Calculated properties

formula & symmetry & case & functional & remark & defect formation energy [eV] \\
\hline
YAu3Ga2 & P-1 & neutral Y-on-Au antisite (next to 3 Au, 5 Ga and 2 Y), 24-atom cell, from the pure elements & GGA-PBEsol & - & 0.1 \\
AuP$_5$Sr$_8$ & #82 & neutral phosphorus vacancy (V$_{P}$) (site 1 of 2), 28-atom cell, from the pure elements & HSE & doubtful: it includes the strain energy of another functional's geometry & 3.3 \\
Ag2PO4 & I4/mmm & neutral H interstitial, 28-atom cell, from the pure elements & mBEEF & doubtful: it includes the strain energy of another functional's geometry & -1.6 \\
Au2AgAlTe4 & I-42m & neutral Ag vacancy, 32-atom cell, from the pure elements & r²SCAN & - & 0.7 \\
Pb$_7$S$_8$Sn & #123 & neutral lead vacancy (V$_{Pb}$) (site 1 of 4), 32-atom cell, from the pure elements & DFT-LDA & doubtful: a reported test of magnetic order or of stability may not show what is said of it & 2.5 \\
Cu$_3$Se$_2$Te$_2$V & #35 & neutral copper-on-tellurium antisite defect (Cu$_{Te}$), 32-atom cell, from the pure elements & GGA-PBEsol & - & 3.5 \\
Mg3CdZn2O6 & C222 & neutral F interstitial, 24-atom cell, from the pure elements & r2SCAN+D3(BJ) & - & -0.3 \\
SbTeU & #129 & neutral antimony-on-tellurium antisite defect (Sb$_{Te}$), 24-atom cell, from the pure elements & r²SCAN & doubtful: it includes the strain energy of another functional's geometry & 1.4 \\
Al$_4$Co$_2$CuNi & #123 & neutral cobalt vacancy (V$_{Co}$), 32-atom cell, from the pure elements & GGA-PBEsol & - & 1.0 \\
GaAsS3Se & P1, #1 & neutral Ga vacancy, 36-atom cell, μi = μi(pure element) & AM05 & doubtful: it includes the strain energy of another functional's geometry & 2.9 \\
Ge$_5$Si$_4$Sn & #160 & neutral lithium in an interstitial position (Li$_{i}$), 30-atom cell, from the pure elements & r²SCAN & - & 0.3 \\
Hf2S3Se & Pm & neutral Hf interstitial, 24-atom cell, from the pure elements & WC & doubtful: it includes the strain energy of another functional's geometry & -1.2 \\